First-principles data

With r²SCAN, we obtain for InK6Sn2 [R-3m] a Sn 5s orbital occupancy per atom of 1.6, a centroid of the occupied Sn 5s PDOS (EF = 0) of -6.85 eV, a Sn 5p orbital occupancy per atom of 3.5 and a centroid of the occupied Sn 5p PDOS (EF = 0) of -1.39 eV. With r2SCAN+rVV10, we obtain for MgTe4Zn3 [I-42m] a Zn 3d orbital occupancy per atom of 10, a centroid of the occupied Zn 3d PDOS (E_VBM = 0) of -6.71 eV, a Te 5s orbital occupancy per atom of 1.9, a centroid of the occupied Te 5s PDOS (E_VBM = 0) of -10.87 eV, a Te 5p orbital occupancy per atom of 5.1 and a centroid of the occupied Te 5p PDOS (E_VBM = 0) of -2.17 eV. With r²SCAN, we obtain for PrScSi [I4/mmm] a Pr 5d orbital occupancy per atom of 2.2, a centroid of the occupied Pr 5d PDOS (EF = 0) of -1.58 eV, a Sc 3d orbital occupancy per atom of 1.8, a centroid of the occupied Sc 3d PDOS (EF = 0) of -1.48 eV, a Si 3p orbital occupancy per atom of 3.3 and a centroid of the occupied Si 3p PDOS (EF = 0) of -1.97 eV. Calculations on CdHgO8Re2 [C2/m] with r2SCAN+rVV10 yield an O 2p orbital occupancy per atom of 4.7 and a centroid of the occupied O 2p PDOS (E_VBM = 0) of -3.31 eV. With r²SCAN, we obtain for CaHg3 [P63/mmc] a Hg 5d orbital occupancy per atom of 10 and a centroid of the occupied Hg 5d PDOS (EF = 0) of -7.65 eV. Calculations on Pt2Si3Y2 [Cmcm] with r²SCAN yield an Y 4d orbital occupancy per atom of 2.3, a centroid of the occupied Y 4d PDOS (EF = 0) of -2.98 eV, a Pt 5d orbital occupancy per atom of 9.0, a centroid of the occupied Pt 5d PDOS (EF = 0) of -4.21 eV, a Si 3p orbital occupancy per atom of 2.9 and a centroid of the occupied Si 3p PDOS (EF = 0) of -3.97 eV. Calculations on zirconium titanate [P1] with r²SCAN yield a Zr 4d orbital occupancy per atom of 1.7, a centroid of the occupied Zr 4d PDOS (E_VBM = 0) of -3.26 eV, a Ti 3d orbital occupancy per atom of 1.9, a centroid of the occupied Ti 3d PDOS (E_VBM = 0) of -3.18 eV, an O 2p orbital occupancy per atom of 4.9 and a centroid of the occupied O 2p PDOS (E_VBM = 0) of -2.33 eV. With r2SCAN+rVV10, we obtain for AgBSe2 [C2/m] an Ag 4d orbital occupancy per atom of 9.9, a centroid of the occupied Ag 4d PDOS (E_VBM = 0) of -3.53 eV, a B 2p orbital occupancy per atom of 2.2, a Se 4p orbital occupancy per atom of 4.4 and a centroid of the occupied Se 4p PDOS (E_VBM = 0) of -3.45 eV. With r²SCAN, we obtain for CuMgPtSc [F-43m] a Sc 3d orbital occupancy per atom of 2.0, a centroid of the occupied Sc 3d PDOS (EF = 0) of -2.49 eV, a Pt 5d orbital occupancy per atom of 9.2, a centroid of the occupied Pt 5d PDOS (EF = 0) of -3.64 eV, a Cu 3d orbital occupancy per atom of 9.8 and a centroid of the occupied Cu 3d PDOS (EF = 0) of -3.14 eV. With r²SCAN, we obtain for CHf2InTi [P4/mmm] an In 5p orbital occupancy per atom of 2.6, a centroid of the occupied In 5p PDOS (EF = 0) of -2.82 eV, a C 2p orbital occupancy per atom of 3.4 and a centroid of the occupied C 2p PDOS (EF = 0) of -3.93 eV. Calculations on Ce2AcUO8 [Pmmm] with r2SCAN+U yield an O 2p orbital occupancy per atom of 4.6 and a centroid of the occupied O 2p PDOS (E_VBM = 0) of -2.98 eV. Calculations on F6Fr2ScTl [Fm-3m] with r²SCAN yield a F 2p orbital occupancy per atom of 5.7 and a centroid of the occupied F 2p PDOS (E_VBM = 0) of -2.41 eV.